Relaxed structures from a DFT study of AlFI adsorbed on Al-terminated D023-ZrAl3(110)

They can include metastable forms and reference structures, such as a clean host or a free molecule. Learned potentials proposed many of the starting structures, and made any amorphous part.

A slab (Al67FIZr18), relaxed in rev-vdW-DF2 with the first 48 atoms held:
87
Lattice="12.1265 0 0 -0.2084 12.1247 0 0 0 25" pbc="T T F"
Al 6.063 0 6
Al 0.993 1.01 6
Al 8.05 2.021 6
Al 2.979 3.031 6
Al 10.036 4.042 6
Al 4.966 5.052 6
Al -0.104 6.062 6
Al 6.952 7.073 6
Al 1.882 8.083 6
Al 8.938 9.094 6
Al 3.869 10.104 6
Al 10.925 11.114 6
Al 3.529 0.505 7.417
Zr 10.662 1.439 7.417
Zr 5.437 2.602 7.417
Al 0.444 3.537 7.417
Al 7.502 4.546 7.417
Zr 2.508 5.481 7.417
Zr 9.41 6.644 7.417
Al 4.416 7.579 7.417
Al 11.474 8.588 7.417
Zr 6.481 9.523 7.417
Zr 1.256 10.685 7.417
Al 8.389 11.62 7.417
Al 6.063 0 8.834
Al 0.993 1.01 8.834
Al 8.05 2.021 8.834
Al 2.979 3.031 8.834
Al 10.036 4.042 8.834
Al 4.966 5.052 8.834
Al -0.104 6.062 8.834
Al 6.952 7.073 8.834
Al 1.882 8.083 8.834
Al 8.938 9.094 8.834
Al 3.869 10.104 8.834
Al 10.925 11.114 8.834
Zr 3.451 0.581 10.25
Al 10.584 1.516 10.25
Al 5.515 2.525 10.25
Zr 0.522 3.46 10.25
Zr 7.423 4.623 10.25
Al 2.43 5.558 10.25
Al 9.488 6.567 10.25
Zr 4.495 7.502 10.25
Zr 11.396 8.665 10.25
Al 6.403 9.599 10.25
Al 1.334 10.608 10.25
Zr 8.467 11.543 10.25
Al 6.07 0.001 11.581
Al 8.049 2.033 11.617
Al 10.031 4.041 11.578
Al -0.105 6.065 11.587
Al 1.884 8.086 11.585
Al 3.868 10.101 11.585
Al 1.01 1.019 11.712
Al 2.971 3.02 11.713
Al 4.985 5.064 11.723
Al 6.94 7.058 11.724
Al 8.95 9.104 11.719
Al 10.902 11.093 11.738
Zr 10.652 1.467 13.043
Zr 2.507 5.495 13.049
Zr 6.469 9.524 13.049
Zr 5.441 2.585 13.059
Zr 9.419 6.64 13.06
Zr 1.25 10.69 13.067
Al 8.411 11.585 13.322
Al 3.468 0.561 13.396
Al 0.541 3.475 13.367
Al 7.465 4.569 13.435
Al 4.482 7.513 13.42
Al 11.408 8.644 13.399
Al 10.084 4.086 14.215
Al -0.091 6.068 14.243
Al 1.88 8.087 14.242
Al 3.859 10.096 14.24
Al 5.809 12.101 14.229
Al 7.94 1.974 14.375
Al 2.978 3.024 14.536
Al 4.984 5.055 14.546
Al 6.947 7.056 14.547
Al 1.021 0.993 14.559
Al 8.948 9.135 14.551
Al 10.922 11.103 14.58
Al 10.355 1.59 15.744
F 8.578 1.719 16.181
I 11.701 1.795 17.882

A slab (Al67FIZr18), relaxed in rev-vdW-DF2 with the first 48 atoms held:
87
Lattice="12.1265 0 0 -0.2084 12.1247 0 0 0 25" pbc="T T F"
Al 6.063 0 6
Al 0.993 1.01 6
Al 8.05 2.021 6
Al 2.979 3.031 6
Al 10.036 4.042 6
Al 4.966 5.052 6
Al -0.104 6.062 6
Al 6.952 7.073 6
Al 1.882 8.083 6
Al 8.938 9.094 6
Al 3.869 10.104 6
Al 10.925 11.114 6
Al 3.529 0.505 7.417
Zr 10.662 1.439 7.417
Zr 5.437 2.602 7.417
Al 0.444 3.537 7.417
Al 7.502 4.546 7.417
Zr 2.508 5.481 7.417
Zr 9.41 6.644 7.417
Al 4.416 7.579 7.417
Al 11.474 8.588 7.417
Zr 6.481 9.523 7.417
Zr 1.256 10.685 7.417
Al 8.389 11.62 7.417
Al 6.063 0 8.834
Al 0.993 1.01 8.834
Al 8.05 2.021 8.834
Al 2.979 3.031 8.834
Al 10.036 4.042 8.834
Al 4.966 5.052 8.834
Al -0.104 6.062 8.834
Al 6.952 7.073 8.834
Al 1.882 8.083 8.834
Al 8.938 9.094 8.834
Al 3.869 10.104 8.834
Al 10.925 11.114 8.834
Zr 3.451 0.581 10.25
Al 10.584 1.516 10.25
Al 5.515 2.525 10.25
Zr 0.522 3.46 10.25
Zr 7.423 4.623 10.25
Al 2.43 5.558 10.25
Al 9.488 6.567 10.25
Zr 4.495 7.502 10.25
Zr 11.396 8.665 10.25
Al 6.403 9.599 10.25
Al 1.334 10.608 10.25
Zr 8.467 11.543 10.25
Al 8.044 2.02 11.589
Al 10.037 4.043 11.586
Al -0.103 6.059 11.589
Al 1.894 8.08 11.588
Al 3.869 10.119 11.567
Al 5.849 12.119 11.595
Al 1.011 1.03 11.721
Al 2.966 3.017 11.726
Al 4.978 5.059 11.719
Al 6.932 7.05 11.736
Al 8.947 9.1 11.701
Al 10.924 11.115 11.688
Zr 10.653 1.457 13.045
Zr 1.268 10.675 13.048
Zr 5.445 2.589 13.06
Zr 2.496 5.483 13.051
Zr 9.41 6.643 13.061
Zr 6.462 9.533 13.076
Al 3.476 0.554 13.43
Al 0.504 3.477 13.411
Al 7.447 4.583 13.38
Al 4.463 7.501 13.355
Al 11.411 8.655 13.419
Al 8.482 11.538 13.364
Al 6.089 0.031 14.245
Al 8.058 2.017 14.247
Al 10.036 4.051 14.244
Al 12.017 6.063 14.244
Al 1.866 8.069 14.243
Al 3.806 10.081 14.215
Al 1.003 1.027 14.544
Al 2.968 3.02 14.549
Al 4.982 5.066 14.545
Al 10.946 11.138 14.478
Al 6.973 7.013 14.555
Al 8.97 9.051 14.607
Al 6.318 9.583 15.811
F 5.107 9.562 16.983
I 8.577 9.665 17.335

A slab (Al67FIZr18), relaxed in rev-vdW-DF2 with the first 48 atoms held:
87
Lattice="12.1265 0 0 -0.2084 12.1247 0 0 0 25" pbc="T T F"
Al 6.063 0 6
Al 0.993 1.01 6
Al 8.05 2.021 6
Al 2.979 3.031 6
Al 10.036 4.042 6
Al 4.966 5.052 6
Al -0.104 6.062 6
Al 6.952 7.073 6
Al 1.882 8.083 6
Al 8.938 9.094 6
Al 3.869 10.104 6
Al 10.925 11.114 6
Al 3.529 0.505 7.417
Zr 10.662 1.439 7.417
Zr 5.437 2.602 7.417
Al 0.444 3.537 7.417
Al 7.502 4.546 7.417
Zr 2.508 5.481 7.417
Zr 9.41 6.644 7.417
Al 4.416 7.579 7.417
Al 11.474 8.588 7.417
Zr 6.481 9.523 7.417
Zr 1.256 10.685 7.417
Al 8.389 11.62 7.417
Al 6.063 0 8.834
Al 0.993 1.01 8.834
Al 8.05 2.021 8.834
Al 2.979 3.031 8.834
Al 10.036 4.042 8.834
Al 4.966 5.052 8.834
Al -0.104 6.062 8.834
Al 6.952 7.073 8.834
Al 1.882 8.083 8.834
Al 8.938 9.094 8.834
Al 3.869 10.104 8.834
Al 10.925 11.114 8.834
Zr 3.451 0.581 10.25
Al 10.584 1.516 10.25
Al 5.515 2.525 10.25
Zr 0.522 3.46 10.25
Zr 7.423 4.623 10.25
Al 2.43 5.558 10.25
Al 9.488 6.567 10.25
Zr 4.495 7.502 10.25
Zr 11.396 8.665 10.25
Al 6.403 9.599 10.25
Al 1.334 10.608 10.25
Zr 8.467 11.543 10.25
Al 6.065 0.004 11.588
Al 8.049 2.018 11.589
Al 10.044 4.04 11.587
Al 12.019 6.076 11.575
Al 1.879 8.08 11.589
Al 3.864 10.107 11.587
Al 1.004 1.018 11.718
Al 2.964 3.008 11.729
Al 4.981 5.062 11.716
Al 6.95 7.069 11.705
Al 8.956 9.11 11.722
Al 10.912 11.099 11.725
Zr 10.648 1.441 13.048
Zr 2.489 5.494 13.045
Zr 9.423 6.632 13.05
Zr 6.474 9.54 13.046
Zr 5.437 2.609 13.076
Zr 1.265 10.672 13.059
Al 0.486 3.465 13.346
Al 3.473 0.546 13.384
Al 7.444 4.613 13.445
Al 4.514 7.499 13.358
Al 11.423 8.632 13.435
Al 8.453 11.557 13.413
Al 6.064 0.008 14.244
Al 8.048 2.017 14.245
Al 10.027 4.028 14.241
Al 11.976 6.035 14.247
Al 1.904 8.111 14.236
Al 3.877 10.099 14.242
Al 1.006 1.029 14.541
Al 2.981 2.982 14.533
Al 6.969 7.087 14.511
Al 8.95 9.106 14.545
Al 10.916 11.103 14.55
Al 5.012 5.037 14.65
Al 2.516 5.598 15.756
F 4.227 5.49 16.392
I 0.904 5.81 17.705

A slab (Al67FIZr18), relaxed in rev-vdW-DF2 with the first 48 atoms held:
87
Lattice="12.1265 0 0 -0.2084 12.1247 0 0 0 25" pbc="T T F"
Al 6.063 0 6
Al 0.993 1.01 6
Al 8.05 2.021 6
Al 2.979 3.031 6
Al 10.036 4.042 6
Al 4.966 5.052 6
Al -0.104 6.062 6
Al 6.952 7.073 6
Al 1.882 8.083 6
Al 8.938 9.094 6
Al 3.869 10.104 6
Al 10.925 11.114 6
Al 3.529 0.505 7.417
Zr 10.662 1.439 7.417
Zr 5.437 2.602 7.417
Al 0.444 3.537 7.417
Al 7.502 4.546 7.417
Zr 2.508 5.481 7.417
Zr 9.41 6.644 7.417
Al 4.416 7.579 7.417
Al 11.474 8.588 7.417
Zr 6.481 9.523 7.417
Zr 1.256 10.685 7.417
Al 8.389 11.62 7.417
Al 6.063 0 8.834
Al 0.993 1.01 8.834
Al 8.05 2.021 8.834
Al 2.979 3.031 8.834
Al 10.036 4.042 8.834
Al 4.966 5.052 8.834
Al -0.104 6.062 8.834
Al 6.952 7.073 8.834
Al 1.882 8.083 8.834
Al 8.938 9.094 8.834
Al 3.869 10.104 8.834
Al 10.925 11.114 8.834
Zr 3.451 0.581 10.25
Al 10.584 1.516 10.25
Al 5.515 2.525 10.25
Zr 0.522 3.46 10.25
Zr 7.423 4.623 10.25
Al 2.43 5.558 10.25
Al 9.488 6.567 10.25
Zr 4.495 7.502 10.25
Zr 11.396 8.665 10.25
Al 6.403 9.599 10.25
Al 1.334 10.608 10.25
Zr 8.467 11.543 10.25
Al 6.076 -0.001 11.599
Al 8.047 2.017 11.583
Al 10.037 4.039 11.588
Al -0.104 6.064 11.585
Al 1.878 8.084 11.586
Al 3.867 10.111 11.574
Al 1.006 1.023 11.721
Al 2.962 3.008 11.74
Al 4.973 5.062 11.708
Al 6.941 7.062 11.712
Al 8.952 9.11 11.72
Al 10.911 11.102 11.724
Zr 6.465 9.527 13.041
Zr 10.658 1.449 13.059
Zr 5.467 2.587 13.073
Zr 2.508 5.481 13.061
Zr 9.421 6.64 13.05
Zr 1.259 10.676 13.051
Al 3.489 0.533 13.352
Al 0.5 3.475 13.399
Al 7.439 4.638 13.372
Al 4.466 7.536 13.378
Al 11.404 8.654 13.421
Al 8.421 11.575 13.421
Al 8.097 2.047 14.225
Al 10.044 4.052 14.244
Al -0.102 6.064 14.242
Al 1.871 8.078 14.241
Al 3.852 10.072 14.223
Al 5.831 12.043 14.346
Al 4.938 5.116 14.532
Al 6.938 7.081 14.532
Al 8.934 9.112 14.546
Al 10.909 11.109 14.55
Al 1.028 1.024 14.554
Al 2.962 3.036 14.574
Al 5.646 2.52 15.811
F 5.79 3.701 17.012
I 5.832 0.23 17.185
